Computed values

monoclinic Ni2Co4PdPt (Pm) was studied in HSE12s, where its magnetic moment equals 1.31 μB/atom.
Within PBEsol+DMFT, cubic MnRuNiAl (F-43m) is found to have a largest lasting moment of a d shell in the paramagnet of 3.395 μB and a largest instantaneous moment of a d shell of 3.594 μB.